The reaction GeH3C4H9(g) → GeH2C4H9* + H* (dissociative adsorption) at the two atoms of one dimer (bare Ge and bare Ge) on otherwise H-covered Ge(001) with a (2×1) reconstruction (A = 2.56 nm² per surface cell) was studied in r2SCAN+rVV10, where its TS distance between the two Ge atoms that become bonded equals 3.00 Å, its transition-state interatomic distance of the H–Ge bond made in the reaction equals 1.68 Å, its TS bond length of the Ge–H bond that is cleaved equals 1.81 Å and its lower limit of the transition-state imaginary frequency equals 145 cm-1.